When O segregated at the Σ3 (111)[1-10] symmetric tilt grain boundary in fcc Al (area per solute atom of 0.83 nm²) is calculated with PBEsol (remark: the same calculation in r2SCAN missed its lab check), the energy change on moving the solute from an interstitial site in bulk Al to the most stable segregation site is -0.01 eV.